Simulation summary

Formula & Symmetry & Theory & Remark & Result & observed \\
\hline
Ni$_{15}$O$_{16}$ & R$\bar{3}$m & r²SCAN & - & elongation of the equilibrium crystal shape 1; ECS flatness 1; surface energy weighted by Wulff facet area fractions 1.02 J/m²; formation energy at a particle size of 5 nm -1.046 eV/atom & - \\
AlB2-type ScB$_{2}$ & - & r²SCAN & - & elongation of the equilibrium crystal shape 1.03; ECS flatness 1; surface energy weighted by Wulff facet area fractions 2.53 J/m²; formation energy at a particle size of 5 nm -0.702 eV/atom; equilibrium morphology sphericity 0.92 & - \\
zinc-blende MnS & - & r2SCAN+rVV10 & - & elongation of the equilibrium crystal shape 1; ECS flatness 1; percentage area of the main crystallographic form in the equilibrium habit 100 %; surface energy weighted by Wulff facet area fractions 0.78 J/m²; formation energy at a particle size of 5 nm -0.967 eV/atom; equilibrium morphology sphericity 0.90 & - \\
W$_{7}$Mo$_{4}$Tc$_{2}$Pb & P4/nmm & r2SCAN+rVV10 & - & elongation of the equilibrium crystal shape 1; ECS flatness 7.77; percentage area of the main crystallographic form in the equilibrium habit 81 %; surface energy weighted by Wulff facet area fractions 0.95 J/m²; formation energy at a particle size of 5 nm 0.276 eV/atom; equilibrium morphology sphericity 0.50 & - \\
Ho$_{6}$MnBi$_{2}$ & P$\bar{6}$2m & r²SCAN & - & elongation of the equilibrium crystal shape 1.24; ECS flatness 1; percentage area of the main crystallographic form in the equilibrium habit 44 %; surface energy weighted by Wulff facet area fractions 1.00 J/m²; equilibrium morphology sphericity 0.95; area fraction of {0001} facets in the Wulff shape 7 % & - \\
Ba$_{2}$Nd$_{2}$Cd$_{2}$H & I4/mmm & r2SCAN+rVV10 & - & elongation of the equilibrium crystal shape 1; ECS flatness 1.81; percentage area of the main crystallographic form in the equilibrium habit 44 %; surface energy weighted by Wulff facet area fractions 0.62 J/m²; formation energy at a particle size of 5 nm -0.142 eV/atom; equilibrium morphology sphericity 0.86 & - \\
KLiY$_{2}$Ge$_{2}$S$_{6}$ & P2$_{1}$/m & r2SCAN+rVV10 & - & elongation of the equilibrium crystal shape 1.47; ECS flatness 1.44; percentage area of the main crystallographic form in the equilibrium habit 40 %; surface energy weighted by Wulff facet area fractions 0.34 J/m²; formation energy at a particle size of 5 nm -1.413 eV/atom; equilibrium morphology sphericity 0.83 & - \\
Fe$_{6}$AlSn & P4/mmm & r²SCAN & - & elongation of the equilibrium crystal shape 1; ECS flatness 1.16; surface energy weighted by Wulff facet area fractions 1.76 J/m²; formation energy at a particle size of 5 nm 0.162 eV/atom; equilibrium morphology sphericity 0.95 & - \\
YSc3O6 & P21/m & r²SCAN & - & elongation of the equilibrium crystal shape 1.18; ECS flatness 1.02; percentage area of the main crystallographic form in the equilibrium habit 30 %; surface energy weighted by Wulff facet area fractions 1.38 J/m²; formation energy at a particle size of 5 nm -3.691 eV/atom; equilibrium morphology sphericity 0.92 & - \\
Hg$_{2}$CdSe$_{3}$ & Cc & r2SCAN+rVV10 & - & elongation of the equilibrium crystal shape 1.01; ECS flatness 1.02; percentage area of the main crystallographic form in the equilibrium habit 32 %; surface energy weighted by Wulff facet area fractions 0.36 J/m²; formation energy at a particle size of 5 nm -0.305 eV/atom; equilibrium morphology sphericity 0.91 & - \\
orthorhombic CaF$_{2}$ & - & r²SCAN & - & elongation of the equilibrium crystal shape 1.14; ECS flatness 1; percentage area of the main crystallographic form in the equilibrium habit 26 %; surface energy weighted by Wulff facet area fractions 0.72 J/m²; formation energy at a particle size of 5 nm -4.140 eV/atom; equilibrium morphology sphericity 0.94 & CaF2 (fluorite, Fm-3m): surface energy = 0.45 J/m² (controlled cleavage) \\
In4As3S & I-42m & r2SCAN+rVV10 & - & elongation of the equilibrium crystal shape 1.15; ECS flatness 1; percentage area of the main crystallographic form in the equilibrium habit 35 %; surface energy weighted by Wulff facet area fractions 0.45 J/m²; formation energy at a particle size of 5 nm -0.235 eV/atom; equilibrium morphology sphericity 0.95 & - \\
Sr$_{2}$Ru$_{3}$O$_{8}$ & C2/m & r2SCAN+rVV10 & - & elongation of the equilibrium crystal shape 1.07; ECS flatness 1.13; percentage area of the main crystallographic form in the equilibrium habit 33 %; surface energy weighted by Wulff facet area fractions 1.14 J/m²; formation energy at a particle size of 5 nm -1.717 eV/atom; equilibrium morphology sphericity 0.92 & - \\
Sb$_{2}$AsS$_{2}$ & C2/m & r2SCAN+D4 & - & elongation of the equilibrium crystal shape 1.16; ECS flatness 1.9; percentage area of the main crystallographic form in the equilibrium habit 38 %; surface energy weighted by Wulff facet area fractions 0.39 J/m²; formation energy at a particle size of 5 nm -0.136 eV/atom; equilibrium morphology sphericity 0.85 & - \\
Ba$_{3}$Ge$_{2}$N$_{2}$ & P2$_{1}$/m & r2SCAN+rVV10 & - & elongation of the equilibrium crystal shape 1.24; ECS flatness 1.01; percentage area of the main crystallographic form in the equilibrium habit 21 %; surface energy weighted by Wulff facet area fractions 0.75 J/m²; formation energy at a particle size of 5 nm -0.655 eV/atom; equilibrium morphology sphericity 0.94 & - \\
KThPt$_{4}$ & R$\bar{3}$m & r²SCAN & with most of the surface rearranged & elongation of the equilibrium crystal shape 1; ECS flatness 1.4; percentage area of the main crystallographic form in the equilibrium habit 31 %; surface energy weighted by Wulff facet area fractions 0.94 J/m²; formation energy at a particle size of 5 nm -0.629 eV/atom; equilibrium morphology sphericity 0.92 & - \\
tetragonal SiS2 & I-42d & r2SCAN+rVV10 & with most of the surface rearranged & elongation of the equilibrium crystal shape 1.14; ECS flatness 1; percentage area of the main crystallographic form in the equilibrium habit 54 %; surface energy weighted by Wulff facet area fractions 0.82 J/m²; formation energy at a particle size of 5 nm -0.605 eV/atom; equilibrium morphology sphericity 0.94 & - \\
TlZr$_{4}$Te$_{5}$ & P6$_{3}$/mmc & r2SCAN+rVV10 & - & elongation of the equilibrium crystal shape 1; ECS flatness 2.62; percentage area of the main crystallographic form in the equilibrium habit 59 %; surface energy weighted by Wulff facet area fractions 0.65 J/m²; formation energy at a particle size of 5 nm -0.791 eV/atom & - \\
RbBa4Nb13O22 & P4/nmm & r²SCAN & - & elongation of the equilibrium crystal shape 1; ECS flatness 8.53; percentage area of the main crystallographic form in the equilibrium habit 81 %; surface energy weighted by Wulff facet area fractions 0.36 J/m²; equilibrium morphology sphericity 0.47 & - \\
Ta5W17GeSb & I4/mmm & r²SCAN & - & elongation of the equilibrium crystal shape 1; ECS flatness 31.69; percentage area of the main crystallographic form in the equilibrium habit 94 %; equilibrium morphology sphericity 0.23 & - \\
SnV$_{16}$S$_{24}$ & P$\bar{3}$1m & r²SCAN & - & elongation of the equilibrium crystal shape 1; ECS flatness 4.26; percentage area of the main crystallographic form in the equilibrium habit 70 %; surface energy weighted by Wulff facet area fractions 0.45 J/m²; formation energy at a particle size of 5 nm -1.062 eV/atom & - \\
SrAg$_{2}$Au$_{4}$ & I4/mmm & r2SCAN+rVV10 & - & elongation of the equilibrium crystal shape 1.07; ECS flatness 1; percentage area of the main crystallographic form in the equilibrium habit 26 %; surface energy weighted by Wulff facet area fractions 1.06 J/m²; formation energy at a particle size of 5 nm -0.206 eV/atom; equilibrium morphology sphericity 0.97 & - \\
Nd6IrTe5 & C2/m & r2SCAN+rVV10 & - & elongation of the equilibrium crystal shape 1.09; ECS flatness 1.06; percentage area of the main crystallographic form in the equilibrium habit 43 %; surface energy weighted by Wulff facet area fractions 0.75 J/m²; formation energy at a particle size of 5 nm -1.383 eV/atom; equilibrium morphology sphericity 0.89 & - \\
Sr$_{7}$Ru$_{12}$O$_{36}$(O$_{2}$)$_{2}$ & C2/m & r²SCAN & with most of the surface rearranged & elongation of the equilibrium crystal shape 1.01; percentage area of the main crystallographic form in the equilibrium habit 64 % & - \\
Li3SrMnN3 & R-3 & r²SCAN & - & elongation of the equilibrium crystal shape 1; ECS flatness 1.76; percentage area of the main crystallographic form in the equilibrium habit 36 %; surface energy weighted by Wulff facet area fractions 0.92 J/m²; formation energy at a particle size of 5 nm -0.670 eV/atom; equilibrium morphology sphericity 0.89 & - \\
Ba$_{4}$Ti$_{2}$O$_{7}$(O$_{2}$) & P4/nmm & r2SCAN+rVV10 & - & elongation of the equilibrium crystal shape 1; percentage area of the main crystallographic form in the equilibrium habit 52 % & - \\
Rb$_{3}$MnRh$_{2}$Sn$_{4}$O$_{14}$ & P$\bar{1}$ & r²SCAN & - & elongation of the equilibrium crystal shape 1.05; ECS flatness 2.29; percentage area of the main crystallographic form in the equilibrium habit 51 %; surface energy weighted by Wulff facet area fractions 0.65 J/m²; formation energy at a particle size of 5 nm -1.595 eV/atom; equilibrium morphology sphericity 0.79 & - \\
Nd4PbTe3 & I4/mmm, no. 139 & r2SCAN+rVV10 & - & elongation of the equilibrium crystal shape 1.02; ECS flatness 1; percentage area of the main crystallographic form in the equilibrium habit 59 %; surface energy weighted by Wulff facet area fractions 0.65 J/m²; formation energy at a particle size of 5 nm -1.337 eV/atom; equilibrium morphology sphericity 0.82 & - \\
SmNiSi$_{2}$ & Cmcm & r²SCAN & - & elongation of the equilibrium crystal shape 1.12; ECS flatness 1; surface energy weighted by Wulff facet area fractions 1.50 J/m²; formation energy at a particle size of 5 nm -0.674 eV/atom; equilibrium morphology sphericity 0.95 & - \\
PdCrO$_{2}$ & R$\bar{3}$m & r²SCAN & - & elongation of the equilibrium crystal shape 1.37; ECS flatness 1; surface energy weighted by Wulff facet area fractions 1.48 J/m²; formation energy at a particle size of 5 nm -1.554 eV/atom; equilibrium morphology sphericity 0.89 & - \\
NaNb$_{8}$In & P4mm & r2SCAN+rVV10 & - & elongation of the equilibrium crystal shape 1; ECS flatness 5.46; percentage area of the main crystallographic form in the equilibrium habit 75 %; surface energy weighted by Wulff facet area fractions 0.76 J/m²; formation energy at a particle size of 5 nm 0.176 eV/atom; equilibrium morphology sphericity 0.58 & - \\
Fe$_{3}$Ir$_{13}$ & Amm2 & r²SCAN & - & elongation of the equilibrium crystal shape 1; ECS flatness 1; surface energy weighted by Wulff facet area fractions 2.46 J/m²; formation energy at a particle size of 5 nm 0.220 eV/atom & - \\